crystal; symmetry; system; method; remark; result; experiment
CdI2-type TiTe2; -; -; r2SCAN+D3(BJ); -; "a 3.776 Å; unit cell dimension c 6.564 Å"; a = 3.79, c = 6.45 Å (CdI2 type)
Ga2Au8Mg; P-1; neutral V(Au) center (site 1 of 4), 33-atom supercell, elemental reference states; r2SCAN; -; formation energy E_f 0.23 eV; -
ZrSnS2Se2; P-1; -; r2SCAN+D3(BJ); -; computed bandgap 0.00 eV; -
Rb3PdF5; P4/mbm; Cl substituting for F (next to 4 Rb), 1 in 20; HSE06; doubtful: it includes the strain energy of another functional's geometry; ΔE_sub 1.55 eV; -
Cs3RbS2; P-4m2; neutral Cs vacancy (site 3 of 3), 24-atom cell, from the pure elements; r2SCAN+D3(BJ); -; formation energy E_f 3.04 eV; -
IrKS2 (11-20) surface; R-3m; 5.6-Å-thick slab; HSE06; -; E_vac − EF 3.79 eV; -
Al4Cu2NiRh; Amm2; neutral V(Al) center (site 2 of 2), 32-atom supercell, elemental reference states; PBEsol; -; formation energy E_f 2.00 eV; -
Al3CuCo2 (110) surface; P4/mmm; 4.0-Å-thick slab; PBEsol; -; E_vac − EF 4.74 eV; -
Zn2Cd2Mg3O7; Cm; -; evGW0@r2SCAN; -; "computed largest Eg near the Fermi energy 2.127 eV; computed energy of the lowest unoccupied state relative to the highest occupied state 2.127 eV"; -
SnCdPbS3 (11-20) surface; P3m1; 4.0-Å-thick slab; sX-LDA; -; IP 5.46 eV; -
Ga2ZnMg6; P-62m; -; r2SCAN; -; "a 7.823 Å; unit cell dimension c 3.301 Å; crystallographic density Dx 3.328 g/cm³; average nearest-neighbor distance 2.832 Å; average distance d_avg from Ga to the 11 nearest atoms 2.987 Å"; -
monoclinic Y2O3 (001) surface; C2/m; 14.0-Å-thick slab; HSE06; -; computed bandgap 1.90 eV; bulk Y2O3 (cubic, Ia-3): band gap 5.6 eV
In2PdSc (001) surface; Cmcm; 10.9-Å-thick slab; HSE12s; -; computed bandgap 0.00 eV; -
Pt6AgIn; P4/mmm; neutral In vacancy, 32-atom cell; HSE06; -; electronic density of states near the Fermi level (within about 0.4 eV) 0.656 states/eV per atom; -
FeGa3; P42/mnm; -; PBEsol+DMFT; -; "largest persistent d-electron local moment in the paramagnet 0.000 μB; highest instantaneous on-site magnetic moment of the d electrons 1.666 μB"; -
Ta8Ca8SO27; Pmm2; -; HSE06; -; "computed largest Eg near the Fermi energy 3.216 eV; computed energy of the lowest unoccupied state relative to the highest occupied state 3.216 eV"; -
MoTaO4 (110) surface; I41md; 9.7-Å-thick slab; r2SCAN; -; "average nearest-neighbor distance 1.945 Å; separation of the film's two opposite outermost atomic planes 9.917 Å; minimum interatomic distance 1.888 Å"; -
Mo5Ir4Rh; P4/mmm; -; PBEsol; without LO-TO splitting; maximum zone-center phonon frequency (no LO-TO splitting) 251 cm^-1; -
GaCrMgS4; Imma; As(S) center (next to 1 Cr, 2 Ga and 1 Mg), 1 in every 16 substituted; HSE06; -; "computed largest Eg near the Fermi energy 0.369 eV; computed energy of the lowest unoccupied state relative to the highest occupied state 0.000 eV; max. atomic spin moment ms 3.070 μB"; -
AlAsO4 (100) surface; Cmmm; 15.0-Å-thick slab; vdW-DF3-opt1; -; computed bandgap 0.00 eV; -
GaCoRhFe; F-43m; -; r2SCAN; -; magnetic moment per atom 1.25 μB/atom; -
IrTiGe; P63/mmc; Ta(Ti) center, 1 in every 12 substituted; r2SCAN+rVV10; -; electronic density of states near the Fermi level (within about 0.4 eV) 0.561 states/eV per atom; -
Ag3CuIn3; P63/mmc; -; HSEsol; doubtful; electronic density of states near the Fermi level (within about 0.4 eV) 0.282 states/eV per atom; -
Fr4OCl2 (100) surface; I4/mmm; 8.7-Å-thick slab; r2SCAN+D4; -; IP 1.85 eV; -